Formula; Space group; Case; Theory; Remark; Result
intermetallic La₃Pt₄; R3̄, no. 148; crystal structure from r2SCAN; HSE06; -; "resistivity–mean free path product for transport along a, constant-λ approximation 37.4 ×10⁻¹⁶ Ω m²; ρ₀λ product along c (constant mean free path approximation) 19.6 ×10⁻¹⁶ Ω m²; resistivity times electron mean free path (same λ for all states, from the directional mean of the conductivity) 28.7 ×10⁻¹⁶ Ω m²"
yttrium vanadium boride (YVB₄); Pbam, no. 55; r2SCAN-relaxed structure, c < a < b; PBEsol; -; "resistivity–mean free path product for transport along a, constant-λ approximation 64.7 ×10⁻¹⁶ Ω m²; ρ₀λ product along b (constant mean free path approximation) 38.4 ×10⁻¹⁶ Ω m²; ρ₀λ product along c (constant mean free path approximation) 32.3 ×10⁻¹⁶ Ω m²; resistivity times electron mean free path (same λ for all states, from the directional mean of the conductivity) 41.4 ×10⁻¹⁶ Ω m²"
beta-SrSi2; I41/amd; r2SCAN structure; PBEsol; -; "resistivity–mean free path product for transport along a, constant-λ approximation 21.3 ×10⁻¹⁶ Ω m²; ρ₀λ product along c (constant mean free path approximation) 33.5 ×10⁻¹⁶ Ω m²; resistivity times electron mean free path (same λ for all states, from the directional mean of the conductivity) 24.3 ×10⁻¹⁶ Ω m²"
hafnium nickel antimonide (Hf₅NiSb₃); P6₃/mcm, no. 193; crystal structure from r2SCAN; PBEsol; -; "resistivity–mean free path product for transport along a, constant-λ approximation 35.1 ×10⁻¹⁶ Ω m²; ρ₀λ product along c (constant mean free path approximation) 8.86 ×10⁻¹⁶ Ω m²; resistivity times electron mean free path (same λ for all states, from the directional mean of the conductivity) 17.7 ×10⁻¹⁶ Ω m²"
lanthanum rhodium arsenide (LaRhAs); I4₁md, no. 109; crystal structure from r2SCAN; PBEsol; -; "resistivity–mean free path product for transport along a, constant-λ approximation 19.1 ×10⁻¹⁶ Ω m²; ρ₀λ product along c (constant mean free path approximation) 30.2 ×10⁻¹⁶ Ω m²; resistivity times electron mean free path (same λ for all states, from the directional mean of the conductivity) 21.8 ×10⁻¹⁶ Ω m²"
B2 BeNi; -; -; r2SCAN; "not checked against measurements; the lattice has imaginary phonons at 295 K in one or more functionals"; ρλ at constant λ 7.65 ×10⁻¹⁶ Ω m²
palladium lead arsenide (Pd₃Pb₂As); Cmc2₁, no. 36; crystal structure from r²SCAN, lattice constants ordered c < b < a; r2SCAN; -; "resistivity–mean free path product for transport along a, constant-λ approximation 27.0 ×10⁻¹⁶ Ω m²; ρ₀λ product along b (constant mean free path approximation) 22.9 ×10⁻¹⁶ Ω m²; ρ₀λ product along c (constant mean free path approximation) 22.9 ×10⁻¹⁶ Ω m²; resistivity times electron mean free path (same λ for all states, from the directional mean of the conductivity) 24.1 ×10⁻¹⁶ Ω m²"
platinum bismuth sulfide (Pt₃Bi₂S₂); I2₁3, no. 199; crystal structure from r2SCAN; HSE06; -; ρλ at constant λ 36.6 ×10⁻¹⁶ Ω m²
nickel antimonide (NiSb₃); Im3̄, no. 204; crystal structure from r2SCAN; PBEsol; -; ρλ at constant λ 17.3 ×10⁻¹⁶ Ω m²
Li3Al2; R-3m; r2SCAN structure; r2SCAN; -; "resistivity–mean free path product for transport along a, constant-λ approximation 16.2 ×10⁻¹⁶ Ω m²; ρ₀λ product along c (constant mean free path approximation) 18.8 ×10⁻¹⁶ Ω m²; resistivity times electron mean free path (same λ for all states, from the directional mean of the conductivity) 17.0 ×10⁻¹⁶ Ω m²"
intermetallic RhPb₂; I4/mcm, no. 140; crystal structure from r2SCAN; HSE06; -; "resistivity–mean free path product for transport along a, constant-λ approximation 13.9 ×10⁻¹⁶ Ω m²; ρ₀λ product along c (constant mean free path approximation) 20.6 ×10⁻¹⁶ Ω m²; resistivity times electron mean free path (same λ for all states, from the directional mean of the conductivity) 15.6 ×10⁻¹⁶ Ω m²"
platinum germanide (PtGe₂); Pnnm, no. 58; r2SCAN-relaxed structure, c < a < b; HSE06; -; "resistivity–mean free path product for transport along a, constant-λ approximation 21.2 ×10⁻¹⁶ Ω m²; ρ₀λ product along b (constant mean free path approximation) 13.3 ×10⁻¹⁶ Ω m²; ρ₀λ product along c (constant mean free path approximation) 18.6 ×10⁻¹⁶ Ω m²; resistivity times electron mean free path (same λ for all states, from the directional mean of the conductivity) 17.1 ×10⁻¹⁶ Ω m²"
intermetallic Ca₂MgPd₂; Immm, no. 71; -; PBEsol; not checked against measurements; "resistivity–mean free path product for transport along a, constant-λ approximation 12.7 ×10⁻¹⁶ Ω m²; ρ₀λ product along b (constant mean free path approximation) 13.6 ×10⁻¹⁶ Ω m²; ρ₀λ product along c (constant mean free path approximation) 17.3 ×10⁻¹⁶ Ω m²; ρλ averaged over directions at constant λ 14.3 ×10⁻¹⁶ Ω m²"
NaCu4Sb2; R-3m; r2SCAN structure; r2SCAN; -; "resistivity–mean free path product for transport along a, constant-λ approximation 14.1 ×10⁻¹⁶ Ω m²; ρ₀λ product along c (constant mean free path approximation) 766 ×10⁻¹⁶ Ω m²; resistivity times electron mean free path (same λ for all states, from the directional mean of the conductivity) 20.9 ×10⁻¹⁶ Ω m²"
TiP-type HfP; -; crystal structure from r2SCAN; r2SCAN + SOC; -; "resistivity–mean free path product for transport along a, constant-λ approximation 25.4 ×10⁻¹⁶ Ω m²; ρ₀λ product along c (constant mean free path approximation) 41.4 ×10⁻¹⁶ Ω m²; resistivity times electron mean free path (same λ for all states, from the directional mean of the conductivity) 29.2 ×10⁻¹⁶ Ω m²"
V3B4; Immm; -; LAK; not checked against measurements; "resistivity–mean free path product for transport along a, constant-λ approximation 8.08 ×10⁻¹⁶ Ω m²; ρ₀λ product along b (constant mean free path approximation) 10.1 ×10⁻¹⁶ Ω m²; ρ₀λ product along c (constant mean free path approximation) 10.5 ×10⁻¹⁶ Ω m²; ρλ averaged over directions at constant λ 9.44 ×10⁻¹⁶ Ω m²"
Ru; -; -; RPBE; not checked against measurements; "resistivity–mean free path product for transport along a, constant-λ approximation 5.26 ×10⁻¹⁶ Ω m²; ρ₀λ product along c (constant mean free path approximation) 3.88 ×10⁻¹⁶ Ω m²; ρλ averaged over directions at constant λ 4.70 ×10⁻¹⁶ Ω m²"
SrCu2Sn2; C2/m; r2SCAN structure, axes b < c < a; PBEsol; -; resistivity times electron mean free path (same λ for all states, from the directional mean of the conductivity) 15.3 ×10⁻¹⁶ Ω m²
antiperovskite Sc3InN; Pm-3m; r2SCAN structure; r2SCAN; -; ρλ at constant λ 19.9 ×10⁻¹⁶ Ω m²
intermetallic NbRh; P2/m, no. 10; -; RPBE; "not checked against measurements; the lattice has imaginary phonons at 295 K in one or more functionals"; "ρλ product (constant mean free path), xx, along a 6.79 ×10⁻¹⁶ Ω m²; ρλ product (constant mean free path), yy, along b 6.69 ×10⁻¹⁶ Ω m²; resistivity–mean-free-path product ρλ, zz, constant-λ approximation 12.0 ×10⁻¹⁶ Ω m²; ρλ product (constant mean free path), xz -0.135 ×10⁻¹⁶ Ω m²; ρλ averaged over directions at constant λ 7.89 ×10⁻¹⁶ Ω m²"
C54 TiSi2; Fddd; r2SCAN structure, axes a < b < c; HSE06; -; "resistivity–mean free path product for transport along a, constant-λ approximation 11.3 ×10⁻¹⁶ Ω m²; ρ₀λ product along b (constant mean free path approximation) 12.3 ×10⁻¹⁶ Ω m²; ρ₀λ product along c (constant mean free path approximation) 14.2 ×10⁻¹⁶ Ω m²; resistivity times electron mean free path (same λ for all states, from the directional mean of the conductivity) 12.5 ×10⁻¹⁶ Ω m²"
strontium ruthenium phosphide (SrRu₂P₂); I4/mmm, no. 139; crystal structure from r2SCAN; r2SCAN; -; "resistivity–mean free path product for transport along a, constant-λ approximation 19.0 ×10⁻¹⁶ Ω m²; ρ₀λ product along c (constant mean free path approximation) 23.9 ×10⁻¹⁶ Ω m²; resistivity times electron mean free path (same λ for all states, from the directional mean of the conductivity) 20.4 ×10⁻¹⁶ Ω m²"
C15 Al2Sc; Fd-3m; -; r2SCAN; not checked against measurements; ρλ at constant λ 13.8 ×10⁻¹⁶ Ω m²
intermetallic Ni₂VAl; Fm3̄m, no. 225; crystal structure from r2SCAN; PBEsol; the lattice has imaginary phonons at 295 K in one or more functionals; ρλ at constant λ 10.3 ×10⁻¹⁶ Ω m²